Computed values

HSE06 predicts that V2Al3 (C2/m) has an enthalpy of formation of -0.33 eV/atom.
r2SCAN gives Si2CGe (P6_3mc) a lowest optical phonon frequency at Γ (imaginary shown as negative) of 73.05 cm-1.